Calculated properties

MS-PBEl predicts that AlIr4Nb2Ti (space group No. 166) has a formation energy per atom of -0.6 eV per atom. DFT (PBEsol) predicts that AgPt7 (space group No. 225) has an electronic density of states near the Fermi level (within about 0.2 eV) of 1.313 states/eV per atom, a Hill shear modulus of 82.16 GPa, a Hill Young's modulus EH of 223.4 GPa, a C11 of 347.0 GPa, a C12 of 225.3 GPa and a C44 of 100.5 GPa.